DFT results

formula  space group  theory  bulk elastic modulus [GPa]
K₂Ni(H₂P₂O₇)₂·2H₂O  P1̄  r²SCAN+U  26